First-principles data

| crystal | theory | d_reactant(Ga-C), leaving ligand [Å] | sum of Wiberg-Mayer bond orders to the leaving ligand | inverse compliance constant of the breaking bond [N/m] | Σq_Bader over the atoms of the leaving ligand, reactant state [e] | electronic dissociation energy to unrelaxed fragments [kJ mol⁻¹] |
|---|---|---|---|---|---|---|
| gas-phase reaction GaMe2 → GaMe + Me | PBE0-D3(BJ) | 1.987 | 0.91 | 194 | -0.40 | 191 |